Calculated properties

r2SCAN ΔSCF on r2SCAN+rVV10 geometries run on bare amorphous InGaZnO4, surface Zn atom (bonded to 3 O, and to N of the adsorbate; 1.6 Å below the adsorbate-free surface's top heavy atom) beside reacted trisilylamine (split into H8NSi3 (on O and Zn) and H (on Ga)), coverage 0.86 per nm² (remark: its lab check passed, but had no case like this; one small patch, and a learned potential made the glass; its calibration, in a metal, may not carry over; other products may be lower) finished: Zn 2p3/2 core ionization energy (relative to the vacuum level of the surface with no adsorbate, calibrated using one experimental peak) = 1027.47 eV
transition-state theory on optB88-vdW//r2SCAN+rVV10 run on bare Ru(0001), (cyclopentadienyl)tris(dimethylamido)hafnium adsorbed on a full inhibitor layer of butanal (bound by butanal → C4H7O* + ½ H2; 3.8 per nm²), less one molecule per cell,, 1.57 nm² cell (remark: not checked against measurements; the inhibitors move aside, over an unknown barrier; with estimated vibrations) finished: Arrhenius E_a for molecular desorption at 250 °C = 1.03 eV, log10 of the molecular desorption rate constant in s⁻¹ at 150 °C = 6.8, log10 of the molecular desorption rate constant in s⁻¹ at 250 °C = 9.2, log10 of the molecular desorption rate constant in s⁻¹ at 350 °C = 10.8
PBEsol ΔSCF on r2SCAN+rVV10 geometries run on clean Si-Co-Si trilayer-terminated CoSi2(111), surface Si atom (bonded to 2 Co, and to 2 Cl and Ta of the adsorbate; 0.9 Å above the adsorbate-free surface's top heavy atom) beside reacted TaCl5 (split into Cl3Ta (on Co and Si), Cl (on Si) and Cl (on Co and Si)), θ = 0.91 nm⁻² (remark: its lab check passed, but had no case like this; other products may be lower) finished: Fermi-referenced Si 2p3/2 XPS binding energy calibrated to a single measured peak = 100.30 eV, Si 2p3/2 binding energy shift relative to the substrate peak = 0.72 eV
harmonic transition-state theory on r2SCAN+rVV10//rev-vdW-DF2 run on bond scission in adsorbed Si3H8 yielding SiH3SiH2SiH2* + H* on the Si/Ti-terminated (131) plane of the C54 polymorph of TiSi2 (Miller indices for a < b < c) (remark: the same calculation in rev-vdW-DF2 missed its lab check on barriers; a bond is so stretched that an adsorbate may be little more than its pieces; it probably has a faster way to split) finished: 300 °C reverse rate constant per site at unit coverages, log10(k/s⁻¹) = 6.8
ωB97M-V/SMD//B3LYP-D4 run on solution-phase oxidation by HO2⁻ of the Si–Si linkage in Si(SiH3)2(OH)–SiH3 (a cluster mimicking silicon, with water as solvent), reactants plus 2 explicit H2O, etchant conc. 1 M, multistep oxidative route (remark: this method missed its lab check) finished: relative Gibbs energy of the pre-reactive complex (25 °C, separated reactants as zero) = -4.1 kJ/mol, Gibbs free energy of the first transition state (Si-O bond formation) relative to the separated reactants at 25 °C = 17.9 kJ/mol, ΔG(INT) vs. separated reactants (adduct, 25 °C) = 11.2 kJ/mol, Gibbs free energy of TS2 (Si–O formation, Si–Si and O–O cleavage, H transfer) relative to the separated reactants at 25 °C = 17.2 kJ/mol, relative Gibbs energy of the post-reaction complex (25 °C, separated reactants as zero) = -532.2 kJ/mol
r2SCAN+rVV10 run on OH-terminated disordered RuO2 layer on Ru(0001) at 3.8 OH/nm², modelling native ruthenium oxide, reaction SiMe2(NMe2)2 → SiMe2(NMe2)* + NMe2* (SiMe2(NMe2)2 = bis(dimethylamino)dimethylsilane), surface cell area 1.57 nm² (remark: not checked against measurements; one patch of a glass that a learned potential made) finished: adsorbed-product state energy with respect to the isolated reactants (with annealing of the surface) = -2.29 eV
RPBE//r2SCAN+rVV10 run on otherwise H-covered Si(001)-2×1, reaction Si2H6(g) → SiH3* + SiH3* (dissociative adsorption; SiH3 goes to the Si atom and SiH3 to the Ge atom) at the two atoms of one dimer (bare Si and bare Ge), 2.36 nm² cell (remark: r2SCAN+rVV10 missed its lab check on barriers) finished: activation barrier relative to the adsorbed state = 0.82 eV, saddle-point energy relative to the separated reactants = 1.07 eV, reverse barrier = 2.61 eV, max(E_j − E_i) over all states i and later states j of the reaction path = 1.07 eV
HSE06 ΔSCF on r2SCAN+rVV10 geometries run on β-Si3N4(0001) with 6.0 NH2 and 6.0 NH per nm², Ta atom (bonded to 5 Cl, and to N of the surface) of intact adsorbed TaCl5, coverage 0.67 per nm² (remark: its lab check passed, but had no case like this; its calibration, in a metal, may not carry over; a bond of the surface opens; less sure, as electrons probably drifted into a level that the hole pulls down; less sure for a transition metal in a compound) finished: Ta 4f7/2 core ionization energy (relative to the vacuum level of the surface with no adsorbate, calibrated using one experimental peak) = 29.97 eV
rev-vdW-DF2//r2SCAN+rVV10 run on CuI(110) slab, reaction Cu* + I* + TMEDA(g) → Cu vacancy + CuI(TMEDA)(g) (TMEDA = tetramethylethylenediamine) at a top Cu atom (originally bonded to 3 I), 1.52 nm² supercell (remark: not checked against measurements; includes a rearrangement of the surface; the vacancy's form may be peculiar to r2SCAN+rVV10) finished: total reaction energy per atom removed = 1.18 eV
r2SCAN on r2SCAN+rVV10 geometries run on a free-standing (110) film of 6 cation layers cut from tetragonal (P42/nmc) HfO2, indexed on a 3.6 × 3.6 × 5.2 Å cell, with 2 × (O replaced by NH) on each face per 26 Å² cell (remark: not checked against measurements; it may have no barrier to the lower form; sensitive to the arrangement of H; only metastable) finished: absolute vacuum-level difference between the two surfaces = 0.00 eV
LAK on r2SCAN geometries run on a-InGaO (In:Ga = 1:2), Ga atom (neighbours O at 1.79, 1.88 and 1.89 Å; nearest metal Ga at 2.73 Å; 2.04 Å from the defect) with the most spin in its sphere at an O vacancy (charge +1; the missing O was bonded to 3 Ga; nearest metals Ga at 1.8 Å, Ga at 2.0 Å, Ga at 2.2 Å, In at 3.3 Å and Ga at 3.4 Å) (remark: not checked against measurements; a learned potential made the glass; the isotropic part lacks core polarization; this form is never the stable one in HSE06) finished: isotropic average Tr(A)/3 of the ⁶⁹Ga hyperfine tensor = 1644 MHz, ⁶⁹Ga principal HFCC (smallest in magnitude) = 1574 MHz, principal ⁶⁹Ga hyperfine coupling constant of intermediate magnitude = 1577 MHz, ⁶⁹Ga hyperfine coupling A_zz (largest-magnitude principal value) = 1780 MHz
HSE06 on r2SCAN geometries run on amorphous mixed oxide of indium, gallium and zinc in the atomic proportions 2:1:2, Ga atom (neighbours O at 1.84, 1.85 and 1.89 Å; nearest metal Zn at 3.09 Å; 1.8 Å from the defect) with the most spin in its sphere at an O vacancy (charge +1; the missing O was bonded to 2 In, 1 Ga and 1 Zn; nearest metals Ga at 1.8 Å, Zn at 1.9 Å, In at 2.7 Å, In at 2.7 Å and Zn at 3.3 Å) (remark: a learned potential made the glass; this form is never the stable one in HSE06) finished: s-projected atomic spin population (PAW sphere) = 0.052 electrons, p-projected spin density integrated over the atomic PAW sphere = 0.069 electrons, d contribution to the atomic spin moment inside the PAW sphere = 0.014 electrons
harmonic transition-state theory on RPBE//rev-vdW-DF2 run on CCC* → C2* + C* on Al/Sc-terminated Al3Sc(111) finished: log10 k_fwd (s⁻¹) at 200 °C = -1.6, log10 k_fwd (s⁻¹) at 300 °C = 1.0, log10 k_fwd (s⁻¹) at 400 °C = 2.8
r2SCAN ΔSCF on r2SCAN+rVV10 geometries run on clean RuAl(110) surface, F atom (bonded to C; one of 6 alike) of intact adsorbed hexafluoroacetylacetone (enol), θ = 1.00 nm⁻² (remark: its lab check passed, but had no case like this) finished: Fermi-referenced F 1s XPS binding energy calibrated to a single measured peak = 687.46 eV
LC-ωPBE-D3(BJ)/SMD//B3LYP-D4 run on aqueous cleavage of the Si-O bond of Si(OH)F2-OH by OH⁻, plus 3 explicit H2O, etchant conc. 1 M, proceeding associatively on a path other than the lowest found (remark: this method missed its lab check) finished: free energy of activation ΔG_act (25 °C, max. rise from reactants or any prior minimum) = 74.5 kJ/mol
optB88-vdW//rev-vdW-DF2 run on surface dissociation step Ti(CH3)(NH3)Cl3* + * → Ti(CH3)(NH2)Cl3* + H* on N/Ti-terminated TiN(100) (remark: the same calculation in rev-vdW-DF2 missed its lab check) finished: E_a from the adsorbed reactant = 1.45 eV
PBE0-D3(BJ) run on gas-phase reaction AgCl(NH3) → AgCl + NH3 finished: d(Ag-N) to the leaving ligand in the reactant = 2.158 Å, Σ(Wiberg-Mayer bond orders) to the leaving ligand = 0.31, relaxed bond stiffness (inverse compliance) of the bond being cleaved = 115 N/m, q_Bader(leaving ligand) in the reactant = 0.17 e, electronic dissociation energy to unrelaxed fragments = 132 kJ/mol
r2SCAN+rVV10 run on hydrogen-free a-SiOC containing 9 at.% carbon (Si42C10O64 cell), one CH4 molecule, saddle-point configuration at one model cell's migration bottleneck, inside a ring containing 12 Si, 1 C and 11 O, centre 2.7 Å from the nearest atom of the guest-free glass, minimum guest–host distance 2.16 Å (H–O) (remark: the glass is a bond-switching model) finished: 13th highest harmonic vibrational wavenumber of the guest in the rigid glass = 130 cm-1
LAK on r2SCAN geometries run on amorphous mixed oxide of indium, gallium and zinc in the atomic proportions 1:3:6, O atom (bonded to 1 In, 1 Ga and 2 Zn; to 1 In, 1 Ga and 1 Zn without the defect; 2.71 Å from the defect) at an O vacancy holding one H (charge -1; as H on metal; the missing O was bonded to 1 In, 1 Ga and 2 Zn; nearest metals Ga at 1.9 Å, Zn at 2.0 Å, Zn at 2.3 Å, In at 2.9 Å and Zn at 3.5 Å) (remark: such values missed their lab check; a learned potential made the glass; it may ionize in a larger cell; metals trap two of the electrons, and in HSE06 such forms are almost never as stable as charge +1) finished: oxygen-17 quadrupolar coupling C_Q = 4.13 MHz
PBEsol run on orthorhombic antipolar ZrO2 (space group No. 61, Pbca) containing indium on 12.5% of its cation sites and charge-balancing oxygen vacancies on 3.12% of its O sites, 0 GPa, Zr28In4O62 quasirandom supercell, single configuration (remark: not checked against measurements) finished: energy difference from the polar Pca2_1 phase, E − E(Pca2_1) = -3.7 meV per formula unit
r2SCAN+rVV10//rev-vdW-DF2 run on loss of one H atom from adsorbed CH3CH(CH3)NH2 to the surface, forming CH3CH(CH3)NH* and H*, on Al-terminated CuAl2(001) (θ phase) (remark: the same calculation in rev-vdW-DF2 missed its lab check) finished: E_a from the adsorbed reactant = 0.92 eV, transition-state energy relative to the gas-phase reactant = -0.34 eV
PBE0-D3(BJ)//ωB97X-D3(BJ) run on gas-phase dissociative electron attachment e⁻ + GaH2(NMe2) → GaH2⁻ + NMe2 (remark: not checked against measurements) finished: reaction threshold energy from thermochemistry at 0 K = 2.17 eV
HSE06-D3(BJ)//r2SCAN+rVV10 run on α-AlF3(01-12) with an added AlF3 monomer, reaction AlBr2* + F* + HBr(g) → AlBr3* + HF(g) at the added Al atom (originally bonded to 5 F), 1.92 nm² supercell (remark: not checked against measurements; a state may be metastable) finished: reaction energy of the ligand's uptake = 0.31 eV
RPBE at r2SCAN's lattice run on Si, O–F complex (O_i–F_i), charge +1, C1 but nearly Cs symmetry, local vibrational mode: the 2nd highest of 3 finished: ω_harm (64-site cell, 1 k-point) = 696 cm-1